Computed values

At the hybrid DFT (HSE06) level, tetragonal Pb2CdTe3 [I4/mmm, #139] shows a c33 of 106.0 GPa, a c44 of 14.14 GPa, a Poisson's ratio (Voigt–Reuss–Hill average) of 0.265, a longitudinal sound speed in the polycrystalline material of 3.068 km/s, a transverse wave speed c_T in a polycrystalline solid of 1.734 km/s and a Debye temperature from elastic wave velocities of 179.8 K. According to BLYP, 9R-barium metasilicate has a c33 of 352.1 GPa, a c44 of 61.01 GPa, a Poisson's ratio (Voigt–Reuss–Hill average) of 0.231, a longitudinal sound speed in the polycrystalline material of 6.472 km/s, a transverse wave speed c_T in a polycrystalline solid of 3.830 km/s and a Debye temperature from elastic wave velocities of 541.0 K. At the DFT-PBEsol level, tetragonal Rh5MgAl4 [P4/mmm, #123] shows a c33 of 313.7 GPa, a c44 of 112.0 GPa, a Poisson's ratio (Voigt–Reuss–Hill average) of 0.253, a longitudinal sound speed in the polycrystalline material of 6.466 km/s, a transverse wave speed c_T in a polycrystalline solid of 3.718 km/s and a Debye temperature from elastic wave velocities of 517.6 K. At the DFT (r2SCAN) level, tetragonal BaLaTi2C5 [P4/mmm, #123] shows a c33 of 160.0 GPa, a c44 of 55.83 GPa, a Poisson's ratio (Voigt–Reuss–Hill average) of 0.297, a longitudinal sound speed in the polycrystalline material of 6.283 km/s, a transverse wave speed c_T in a polycrystalline solid of 3.377 km/s and a Debye temperature from elastic wave velocities of 446.6 K. At the DFT-PBEsol level, rhombohedral Y3BiO6 [R-3, #148] shows a c33 of 197.9 GPa, a c44 of 53.84 GPa, a Poisson's ratio (Voigt–Reuss–Hill average) of 0.328, a longitudinal sound speed in the polycrystalline material of 5.851 km/s, a transverse wave speed c_T in a polycrystalline solid of 2.963 km/s and a Debye temperature from elastic wave velocities of 398.4 K. According to DFT (r2SCAN), tetragonal Nb3W2 [I4/mmm, #139] has a c33 of 339.4 GPa, a c44 of 37.41 GPa, a Poisson's ratio (Voigt–Reuss–Hill average) of 0.388, a longitudinal sound speed in the polycrystalline material of 4.846 km/s, a transverse wave speed c_T in a polycrystalline solid of 2.071 km/s and a Debye temperature from elastic wave velocities of 270.8 K. At the hybrid DFT (HSE06) level, rhombohedral Ag2AlGaO4 [R-3m, #166] shows a c33 of 473.9 GPa, a c44 of 15.74 GPa and a Poisson's ratio (Voigt–Reuss–Hill average) of 0.348. At the DFT-PBEsol level, rhombohedral CsBrF6 (cesium hexafluorobromate) [R-3m, #166] shows a c33 of 19.31 GPa, a c44 of 5.27 GPa, a Poisson's ratio (Voigt–Reuss–Hill average) of 0.311, a longitudinal sound speed in the polycrystalline material of 2.224 km/s, a transverse wave speed c_T in a polycrystalline solid of 1.164 km/s and a Debye temperature from elastic wave velocities of 145.7 K. At the DFT (r2SCAN) level, TaNbN [P4/nmm] shows a c33 of 403.8 GPa, a c44 of 93.65 GPa, a Poisson's ratio (Voigt–Reuss–Hill average) of 0.314, a longitudinal sound speed in the polycrystalline material of 5.893 km/s, a transverse wave speed c_T in a polycrystalline solid of 3.071 km/s and a Debye temperature from elastic wave velocities of 433.8 K. According to hybrid DFT (HSE06), tetragonal Co4ZnGa3 [P4/mmm, #123] has a c33 of 305.9 GPa, a c44 of 125.5 GPa, a Poisson's ratio (Voigt–Reuss–Hill average) of 0.262, a longitudinal sound speed in the polycrystalline material of 6.061 km/s, a transverse wave speed c_T in a polycrystalline solid of 3.440 km/s and a Debye temperature from elastic wave velocities of 505.0 K. At the DFT-PBEsol level, hexagonal Ti3GaN2 [P63/mmc, #194] shows a c33 of 334.1 GPa, a c44 of 142.6 GPa, a Poisson's ratio (Voigt–Reuss–Hill average) of 0.226, a longitudinal sound speed in the polycrystalline material of 7.995 km/s, a transverse wave speed c_T in a polycrystalline solid of 4.756 km/s and a Debye temperature from elastic wave velocities of 693.7 K. According to DFT (r2SCAN), BaCaSbH [P63mc] has a c33 of 32.00 GPa, a c44 of 19.52 GPa, a Poisson's ratio (Voigt–Reuss–Hill average) of 0.279, a longitudinal sound speed in the polycrystalline material of 3.530 km/s, a transverse wave speed c_T in a polycrystalline solid of 1.955 km/s and a Debye temperature from elastic wave velocities of 202.3 K. According to DFT-PBEsol, Hf3Cu2AgS8 [R-3m] has a c33 of 129.8 GPa, a c44 of 10.81 GPa, a Poisson's ratio (Voigt–Reuss–Hill average) of 0.388, a longitudinal sound speed in the polycrystalline material of 4.347 km/s, a transverse wave speed c_T in a polycrystalline solid of 1.857 km/s and a Debye temperature from elastic wave velocities of 232.5 K. According to DFT (r2SCAN), trigonal In4NAs3 [P3m1, #156] has a c33 of 129.0 GPa, a c44 of 23.54 GPa, a Poisson's ratio (Voigt–Reuss–Hill average) of 0.326, a theoretical Vickers hardness (H_v, empirical model) of 3.867 GPa, a longitudinal sound speed in the polycrystalline material of 4.144 km/s and a transverse wave speed c_T in a polycrystalline solid of 2.104 km/s. According to DFT-PBEsol, Ba2AuN [R-3m] has a c33 of 82.42 GPa, a c44 of 26.03 GPa, a Poisson's ratio (Voigt–Reuss–Hill average) of 0.312, a longitudinal sound speed in the polycrystalline material of 2.991 km/s, a transverse wave speed c_T in a polycrystalline solid of 1.563 km/s and a Debye temperature from elastic wave velocities of 173.9 K. At the DFT-PBEsol level, MoCr3Al2C2 [P3m1] shows a c33 of 373.5 GPa, a c44 of 144.9 GPa, a Poisson's ratio (Voigt–Reuss–Hill average) of 0.220, a longitudinal sound speed in the polycrystalline material of 8.049 km/s, a transverse wave speed c_T in a polycrystalline solid of 4.824 km/s and a Debye temperature from elastic wave velocities of 706.4 K.